Calculated properties

We ran rev-vdW-DF2 on Al(C2H5)Cl2 adsorbed on Al/Cu-terminated θ-CuAl2(101) and found that its ΔE<sub>ZPE</sub> upon adsorption is 0 eV, its Bader charge on the adsorbate (net) is -0.31 e, its Δφ on adsorption at 1.41 nm² per adsorbate is -0.02 eV and its upper end of the adsorbate's harmonic vibrational spectrum is 2981 1/cm.